DFT results

Formula; Symmetry; Case; Method; Remark; Result
hexagonal GeSb4Te7; P-3m1, trigonal; Pt at the Sb position (PtSb) (site 1 of 2), site fraction 1/16; r2SCAN meta-GGA; -; "M_tot per cell 0.999 Bohr magnetons; largest atomic spin magnetic moment 0.263 Bohr magnetons"
Ba3Tb2O5Cl2; I4/mmm; Lu substituting for Tb, 1 in 4; TASK; -; "M_tot per cell 18 Bohr magnetons; largest atomic spin magnetic moment 5.827 Bohr magnetons"
rhombohedral K3Au3As2 (potassium gold arsenide); R-3m, rhombohedral; -; HSE06 hybrid DFT; -; formation energy per atom -0.54 eV atom⁻¹
monoclinic intermetallic Ag4CuAl3(110) slab; P2/m, monoclinic; 7.4 Å slab; r2SCAN meta-GGA; doubtful: the cells may differ in a second way, such as a distortion that only some of them made, so their differences needn't come from the stated change; surface energy γ 0.82 J m⁻²
MgSiO3 post-perovskite; -; Re at the Mg position (ReMg), 25% Re-doped; PBEsol+SOC; -; "M_tot per cell 1.008 Bohr magnetons; largest atomic spin magnetic moment 0.780 Bohr magnetons; largest absolute orbital contribution to an atom's magnetic moment 0.132 Bohr magnetons"
Ca2AgIn5; I4/mmm; neutral In vacancy (next to 4 Ca and 8 In), 32-atom cell; DFT-LDA; -; near-Fermi-level density of states (DOS, window half-width ≈ 0.4 eV) 0.516 states/eV per atom
tetragonal MnBiO4 (manganese bismuth oxide); I41/amd, tetragonal; (110) slab, 5.1 Å slab; PBEsol+DMFT; -; "largest long-lived d-shell local moment in the paramagnetic state 1.813 Bohr magnetons; maximum instantaneous local moment of a d shell 2.311 Bohr magnetons"
trigonal intermetallic Ru2Cu7Al3; P3m1, trigonal; neutral Cu-site vacancy (VCu) (next to 4 Al, 7 Cu and 3 Ru), 36-atom supercell, elemental reference states; optB88-vdW; doubtful: it includes the strain energy of another functional's geometry; formation energy 0.05 eV
TiMo2W3PtAl; P1; -; HSE06 hybrid DFT; -; "polycrystalline shear wave velocity 2.965 km s⁻¹; θD from the mean sound velocity 396.6 K"
tetragonal intermetallic MgLaCuGa2; I-4m2, tetragonal; -; r2SCAN-L; -; near-Fermi-level density of states (DOS, window half-width ≈ 0.4 eV) 0.495 states/eV per atom
MgYAgAu; I4/mmm; -; HSE06 hybrid DFT; -; formation energy per atom -0.51 eV atom⁻¹
Sr2Ag2In; C2/c; (100) surface, 15.4 Å film; r2SCAN+D4; -; near-Fermi-level density of states (DOS, window half-width ≈ 0.2 eV) 0.574 states/eV per atom